DFT results

Within PBE+U, tetragonal VBiO4 [P4/nbm] is found to have a hole mass (harmonic mean over directions) of 0.544 m_e.

Within PBEsol+U, tetragonal ordered Hf0.5Zr0.5O2 [I-4m2] (remark: doubtful) is found to have a hole mass (harmonic mean over directions) of 1.886 m_e.